Simulation summary

compound; symmetry; system; theory; remark; result
ordered Ba0.5Sr0.5Cl2; #123; +2.4% biaxial strain in the (110) plane, other dimensions held; DFT-PBEsol; -; "harmonic mean of the directional hole effective masses 1.097 m0; energy relative to the unstrained structure 8.400 meV per atom; average in-plane stress (tensile positive) 1.845 GPa"
Rb3BiAs6Se12; #147; -; MS1; -; harmonic mean of the directional hole effective masses 2.517 m0
RbZn4P3; R-3m; -; TASK; -; harmonic mean of the directional hole effective masses 0.293 m0
C8H14O4; P1; -; rVV10; doubtful; harmonic mean of the directional hole effective masses 4.894 m0